First-principles data

Crystal; Symmetry; System; Theory; Remark; Substitutional energy [eV]
NaLiGaH2; I4mm, tetragonal; Si_{Ga} center, 1 in 5; PBE; -; 0.5
CoNi2Si6; Immm, orthorhombic; Fe_{Co} center, 1 in 4; MACE-MPA-0 (machine-learned potential); -; 0.5
HfNI; -; S_{I} center in a sheet, 1 in 8; PBE; doubtful; 0.6
Ir3Ge7-type Mo3Sb7; -; P_{Sb} center (7-fold site), 1 in 28; LDA; doubtful: it includes the strain energy of another functional's geometry; -0.1
ordered Mg0.5Zn0.5O; P4/mmm, tetragonal; In_{Mg} center, 1 in 8; optB86b-vdW; doubtful: it includes the strain energy of another functional's geometry; 4.6
ordered GaTe0.25Se0.25S0.5; P3m1, trigonal; Bi_{Te} center, 1 in 4; PBE+rVV10L; doubtful: it includes the strain energy of another functional's geometry; 1.0
Al2MnCu; P4/mmm, tetragonal; Co_{Cu} center, 1 in 8; PBEsol; -; -0.7
BaPt2S3; P41212; Y substituting for Ba, 1 in 4; PBEsol; doubtful: it includes the strain energy of another functional's geometry; 2.0
WSiGe; Cmmm, orthorhombic; Sb_{Si} center, 1 in 12; PBE; doubtful: it includes the strain energy of another functional's geometry; 2.3
Ge2Si; P3m1, trigonal; Ga_{Si} center (site 3 of 4), 1 in 12; LDA; doubtful: it includes the strain energy of another functional's geometry; 0.0
NbSeTe; P-6m2; As substituting for Se (site 1 of 2), 1 in 12; PBE+D3(BJ); -; 1.4
SnGeSi; P3m1, trigonal; In_{Ge} center (next to 1 Ge and 3 Sn), 1 in 8; PET-MAD-S 1.6 (machine-learned potential); -; 0.6
Ta2W2Mo; R3m, rhombohedral; Ti_{Mo} center, 1 in 7; PBEsol; -; 0.4
BaFe2TiO6; R3; Nb substituting for Ti, 1 in 4; PBE; -; 0.4
ordered Mg0.25Cd0.75Te; R3m, rhombohedral; In_{Cd} center (site 2 of 3), 1 in 12; PET-OMat-S (machine-learned potential); -; 0.5
KAgGeF6; F-43m, cubic; In_{Ge} center, 1 in 4; PET-OMat-S (machine-learned potential); -; 1.1
Cd2HgS3; Imm2; Al substituting for Cd, under -0.75% of biaxial strain in the (001) plane, 1 in 10; PBEsol; -; -0.6
AlB2N3; I-4m2, tetragonal; Ge_{Al} center, 1 in 5; MACE-MPA-0 (machine-learned potential); -; 3.5
ordered PbZr0.5Ti0.5O3; Pmm2, orthorhombic; Cl_{O} center (next to 2 Ti), 1 in 24; PBEsol; -; 2.8
tetragonal HfH2; -; W_{Hf} center, 1 in 16; r2SCAN+rVV10; doubtful: it includes the strain energy of another functional's geometry; 3.1
hexagonal La2O3; P-3m1, trigonal; F_{O} center (6-fold site), under +1.5% of biaxial strain in the (0001) plane, 1 in 18; SevenNet-0 (machine-learned potential); -; -0.5
LaCu2InO4; P-1, triclinic; Sn_{In} center, 1 in 4; MACE-MPA-0 (machine-learned potential); -; 0.1
Ba2LaRuO6; R-3, rhombohedral; Hf_{La} center, 1 in 4; PET-OMat-S (machine-learned potential); -; -1.0
SnSi13; R3, rhombohedral; Co_{Si} center (site 4 of 5), 1 in 26; LDA; doubtful: it includes the strain energy of another functional's geometry; 1.4